With a collision-limit estimate on ωB97M(2)//PBE0-D3(BJ), we obtain for the gas-phase reaction AsCl2(NiPr2) → AsCl2 + NiPr2 (remark: not checked against measurements) a common logarithm of an upper bound on the high-pressure-limit rate constant in s⁻¹ at 200 °C of -8.2, a common logarithm of an upper bound on the high-pressure-limit rate constant in s⁻¹ at 300 °C of -3.3 and a common logarithm of an upper bound on the high-pressure-limit rate constant in s⁻¹ at 400 °C of 0.1.
With a collision-limit estimate on PBE0-D3(BJ), we obtain for the gas-phase reaction Sn(NMe2)3(OH) → Sn(NMe2)3 + OH (remark: not checked against measurements) a common logarithm of an upper bound on the high-pressure-limit rate constant in s⁻¹ at 200 °C of -20.0, a common logarithm of an upper bound on the high-pressure-limit rate constant in s⁻¹ at 300 °C of -13.5 and a common logarithm of an upper bound on the high-pressure-limit rate constant in s⁻¹ at 400 °C of -8.9.
With a collision-limit estimate on r²SCAN-D4//PBE0-D3(BJ), we obtain for the gas-phase reaction GeH3Et → GeH3 + Et (remark: not checked against measurements) a common logarithm of an upper bound on the high-pressure-limit rate constant in s⁻¹ at 200 °C of -12.2, a common logarithm of an upper bound on the high-pressure-limit rate constant in s⁻¹ at 300 °C of -6.8 and a common logarithm of an upper bound on the high-pressure-limit rate constant in s⁻¹ at 400 °C of -3.0.
With a collision-limit estimate on PBE0-D3(BJ), we obtain for the gas-phase reaction W(OEt)5 → W(OEt)4 + OEt (remark: not checked against measurements) a common logarithm of an upper bound on the high-pressure-limit rate constant in s⁻¹ at 200 °C of -14.1, a common logarithm of an upper bound on the high-pressure-limit rate constant in s⁻¹ at 300 °C of -8.2 and a common logarithm of an upper bound on the high-pressure-limit rate constant in s⁻¹ at 400 °C of -4.0.
With a collision-limit estimate on PBE0-D3(BJ), we obtain for the gas-phase reaction Ir(C5Me5)(C2H4)2 → Ir(C2H4)2 + C5Me5 (remark: not checked against measurements) a common logarithm of an upper bound on the high-pressure-limit rate constant in s⁻¹ at 200 °C of -17.7, a common logarithm of an upper bound on the high-pressure-limit rate constant in s⁻¹ at 300 °C of -10.9 and a common logarithm of an upper bound on the high-pressure-limit rate constant in s⁻¹ at 400 °C of -6.2.
With a collision-limit estimate on CCSD(T)//PBE0-D3(BJ), we obtain for the gas-phase reaction Zn(vinyl)2 → Zn(vinyl) + vinyl (remark: not checked against measurements) a common logarithm of an upper bound on the high-pressure-limit rate constant in s⁻¹ at 200 °C of -20.2, a common logarithm of an upper bound on the high-pressure-limit rate constant in s⁻¹ at 300 °C of -13.4 and a common logarithm of an upper bound on the high-pressure-limit rate constant in s⁻¹ at 400 °C of -8.6.
With a collision-limit estimate on ωB97M-V//PBE0-D3(BJ), we obtain for the gas-phase reaction AlEt3(NH2Me) → AlEt3 + MeNH2 (remark: not checked against measurements) a common logarithm of an upper bound on the high-pressure-limit rate constant in s⁻¹ at 200 °C of 6.1, a common logarithm of an upper bound on the high-pressure-limit rate constant in s⁻¹ at 300 °C of 8.2 and a common logarithm of an upper bound on the high-pressure-limit rate constant in s⁻¹ at 400 °C of 9.7.
Calculations on the gas-phase reaction SnF2(OH)2 → SnF2(OH) + OH with a collision-limit estimate on r²SCAN-D4//PBE0-D3(BJ) (remark: not checked against measurements) yield a common logarithm of an upper bound on the high-pressure-limit rate constant in s⁻¹ at 200 °C of -19.8, a common logarithm of an upper bound on the high-pressure-limit rate constant in s⁻¹ at 300 °C of -13.2 and a common logarithm of an upper bound on the high-pressure-limit rate constant in s⁻¹ at 400 °C of -8.6.